{"formula": "rutile TiO2 with 1 N for O and 1 interstitial H in 16 formula units", "case": "lowest arrangement found, stress-free, space group Cm, the ideal rutile cell's axes a ≤ b", "xc": "DFT (PBEsol)", "remark": "not checked against measurements; the rutile cell can't hold a distortion that may lower it; undoped rutile TiO2 comes out much too soft; includes local shifts around the defects", "mean polar displacement of Ti along a [Å]": 0.047, "mean polar displacement of Ti along b [Å]": 0.027, "mean polar displacement of Ti along c [Å]": 0.000}
{"formula": "anatase-type TiO₂–SiO₂ superlattice with (001) stacking", "case": "3 and 1 cation planes in turn, stress-free, space group C2, the ideal anatase cell's axes a ≤ b", "xc": "DFT (PBEsol)", "remark": "not checked against measurements", "mean polar displacement of Ti along a [Å]": 0.011, "mean polar displacement of Ti along b [Å]": 0.011, "mean polar displacement of Ti along c [Å]": 0.000, "ionic polarization from formal charges [μC/cm²]": 1.8}
{"formula": "perovskite cell of 4 SrTiO₃ units with co-substitution of 1 Ti by Mg and 2 Sr by La", "case": "lowest-energy config. found, stress = 0, SG P1, pseudocubic a ≤ b ≤ c", "xc": "DFT (LDA)", "remark": "not checked against measurements; omits the quantum motion that keeps real SrTiO3 non-polar; includes local shifts around the defects", "mean polar displacement of Ti along a [Å]": 0.019, "mean polar displacement of Ti along b [Å]": 0.041, "mean polar displacement of Ti along c [Å]": 0.000}
{"formula": "anatase cell of 16 TiO₂ units with gallium replacing 1 of the titanium atoms and 1 H in the interstices", "case": "most stable configuration found, fully relaxed cell, P1 symmetry, ideal anatase axes with a ≤ b", "xc": "DFT (LDA)", "remark": "not checked against measurements; includes local shifts around the defects", "mean polar displacement of Ti along a [Å]": 0.009, "mean polar displacement of Ti along b [Å]": 0.006, "mean polar displacement of Ti along c [Å]": 0.014, "ionic polarization from formal charges [μC/cm²]": 2.1}
{"formula": "perovskite-phase SrTiO₃ with 1 zinc substituted for titanium and 1 oxygen vacancy for every 4 formula units", "case": "lowest-energy configuration found, zero stress, space group Cm, pseudocubic axes with a ≤ b ≤ c", "xc": "DFT (PBEsol)", "remark": "not checked against measurements; omits the quantum motion that keeps real SrTiO3 non-polar; includes local shifts around the defects", "mean polar displacement of Ti along a [Å]": 0.041, "mean polar displacement of Ti along b [Å]": 0.000, "mean polar displacement of Ti along c [Å]": 0.162}
{"formula": "anatase TiO2 with 1 Zn for Ti and 2 interstitial H in 8 formula units", "case": "lowest arrangement found, stress-free, space group P1, the ideal anatase cell's axes a ≤ b", "xc": "DFT (PBEsol)", "remark": "not checked against measurements; includes local shifts around the defects", "mean polar displacement of Ti along a [Å]": 0.027, "mean polar displacement of Ti along b [Å]": 0.009, "mean polar displacement of Ti along c [Å]": 0.001, "ionic polarization from formal charges [μC/cm²]": 2.7}
{"formula": "(Al, V) co-doped rutile TiO₂ with 1 Al and 1 V on Ti sites in 8 formula units", "case": "most stable of the configurations tested, unstressed P1 structure, axes as in ideal rutile with a ≤ b", "xc": "r2SCAN+rVV10", "remark": "not checked against measurements; undoped rutile TiO2 comes out much too soft; includes local shifts around the defects", "mean polar displacement of Ti along a [Å]": 0.015, "mean polar displacement of Ti along b [Å]": 0.016, "mean polar displacement of Ti along c [Å]": 0.033}
{"formula": "TiO₂ in its rutile form", "case": "(100) film clamped to the lattice of SnO2, space group Pnn2, the ideal rutile cell's axes", "xc": "r2SCAN+rVV10", "remark": "not checked against measurements; undoped rutile TiO2 comes out much too soft", "mean polar displacement of Ti along a [Å]": 0.000, "mean polar displacement of Ti along b [Å]": 0.000, "mean polar displacement of Ti along c [Å]": 0.277}
{"formula": "8-formula-unit perovskite CaTiO₃ cell containing 1 N and 1 F in place of O atoms", "case": "lowest-energy config. found, stress = 0, SG P1, pseudocubic a ≤ b ≤ c", "xc": "DFT (LDA)", "remark": "not checked against measurements; functionals disagree on how polar it is; includes local shifts around the defects", "mean polar displacement of Ti along a [Å]": 0.016, "mean polar displacement of Ti along b [Å]": 0.014, "mean polar displacement of Ti along c [Å]": 0.001, "ionic polarization from formal charges [μC/cm²]": 0.8}
{"formula": "perovskite cell of 8 SrTiO₃ units with co-substitution of 2 Sr by La and 2 Ti by Sc", "case": "Cc (No. 9), one stress-free SQS cell, pseudocubic setting with a ≤ b ≤ c", "xc": "DFT (PBEsol)", "remark": "not checked against measurements; its symmetry isn't settled; omits the quantum motion that keeps real SrTiO3 non-polar; includes local shifts around the defects", "mean polar displacement of Ti along a [Å]": 0.061, "mean polar displacement of Ti along b [Å]": 0.061, "mean polar displacement of Ti along c [Å]": 0.094}
{"formula": "rutile TiO2 with 4 interstitial H and 1 Ti vacancy in 8 formula units", "case": "most stable of the configurations tested, unstressed P1 structure, axes as in ideal rutile with a ≤ b", "xc": "DFT (PBEsol)", "remark": "not checked against measurements; undoped rutile TiO2 comes out much too soft; includes local shifts around the defects", "mean polar displacement of Ti along a [Å]": 0.011, "mean polar displacement of Ti along b [Å]": 0.067, "mean polar displacement of Ti along c [Å]": 0.068}
{"formula": "perovskite cell of 8 SrTiO₃ units with 4 of its strontium atoms replaced by barium", "case": "one quasi-random cell, (001) film clamped to the lattice of SrRuO3, space group P42mc, pseudocubic axes a ≤ b", "xc": "r2SCAN+rVV10", "remark": "not checked against measurements; for one orientation of the dopants; omits the quantum motion that keeps real SrTiO3 non-polar; includes local shifts around the defects", "mean polar displacement of Ti along a [Å]": 0.000, "mean polar displacement of Ti along b [Å]": 0.000, "mean polar displacement of Ti along c [Å]": 0.138}